According to rigid-ion Morse (force field), ZrSnO$_{4}$ in Cmmm (at 4 GPa) (remark: without LO-TO splitting) has a top optical phonon of 921 cm-1.

According to SevenNet-0 (machine-learned potential), K$_{2}$TiRuC$_{6}$ in Fm-3m (remark: without LO-TO splitting) has a top optical phonon of 902 cm-1.